compound, symmetry, functional, remark, result
Hg4S2SeTe, "R3m, rhombohedral", PET-OMAD-S (machine-learned potential), -, compression modulus 50 GPa
B2 NiMn, -, AM05, without LO-TO splitting, ω_max(Γ) 260 cm⁻¹